According to PBEsol+SOC, Ag5CaSi [No. 123] has a density of electronic states g(E) within roughly 0.2 eV on either side of the Fermi level of 0.338 states/eV per atom.
According to SCAN+rVV10, Cu3Au-type InPt3 (under uniaxial strain of +0.75% in the [111] direction) has a density of electronic states g(E) within roughly 0.2 eV on either side of the Fermi level of 0.657 states/eV per atom, a Fermi velocity averaged over the Fermi surface of 4.165 10⁵ m/s, an E_strain of 0.615 meV/atom and a longitudinal stress in uniaxial tension (+) or compression (−) of 1.794 GPa.
At the rVV10 level, Ga2Se2Te [No. 166] shows a density of electronic states g(E) within roughly 0.2 eV on either side of the Fermi level of 0.327 states/eV per atom, a VRH shear modulus G of 11.62 GPa, an E_VRH of 31.67 GPa, a C11 of 89.78 GPa, a C12 of 40.15 GPa and a C13 of 21.55 GPa.
According to r2SCAN+rVV10, SnSi3 [P2/m] (on the lattice of GeSi3) has a density of electronic states g(E) within roughly 0.2 eV on either side of the Fermi level of 0.051 states/eV per atom.
At the AM05 level, In4BAs5 [No. 160] shows a density of electronic states g(E) within roughly 0.2 eV on either side of the Fermi level of 0.050 states/eV per atom.
At the DFT (LDA) level, Zr2As [No. 139] (at the lattice parameters of Ti2As) shows a density of electronic states g(E) within roughly 0.2 eV on either side of the Fermi level of 0.480 states/eV per atom.
At the AM05 level, Ni4PdCr [No. 216] (remark: not the ground state) shows a density of electronic states g(E) within roughly 0.2 eV on either side of the Fermi level of 2.043 states/eV per atom, an electron spin polarization in an energy window around EF of 53.66 % and a highest spin magnetic moment among all atomic sites of 2.583 Bohr magnetons.
According to DFT-r2SCAN, PtPdScY [No. 38] has a density of electronic states g(E) within roughly 0.2 eV on either side of the Fermi level of 0.644 states/eV per atom, a Fermi velocity averaged over the Fermi surface of 4.396 10⁵ m/s, a ħω_p (directional average) of 4.284 eV and a product of resistivity and electron mean free path, averaged over directions of 13.61 10⁻¹⁶ Ω m².
According to DFT (LDA), D03 Fe3Ga [Fm-3m] has a density of electronic states g(E) within roughly 0.2 eV on either side of the Fermi level of 0.946 states/eV per atom, a Fermi velocity averaged over the Fermi surface of 2.299 10⁵ m/s, an electron spin polarization in an energy window around EF of -42.38 % and a highest spin magnetic moment among all atomic sites of 2.406 Bohr magnetons. In the lab, Fe3Ga (Fm-3m) shows an ordered moment of 1.5 μB (for Fe, 298 K, site A).
At the HISS level, TaVSn2 [I4mm] (at 1 GPa) shows a density of electronic states g(E) within roughly 0.2 eV on either side of the Fermi level of 0.395 states/eV per atom and a Fermi velocity averaged over the Fermi surface of 3.161 10⁵ m/s.
At the DFT-r2SCAN level, cesium hexabromotungstate(V) [No. 166] ((0001) biaxial strain, ε = +1.5%) shows a density of electronic states g(E) within roughly 0.2 eV on either side of the Fermi level of 1.361 states/eV per atom, an E_strain of 1.190 meV/atom and a mean in-plane stress (negative in compression) of 0.288 GPa.
According to DFT-r2SCAN, V2CrFe [Fm-3m] has a density of electronic states g(E) within roughly 0.2 eV on either side of the Fermi level of 0.345 states/eV per atom and a Fermi velocity averaged over the Fermi surface of 3.314 10⁵ m/s.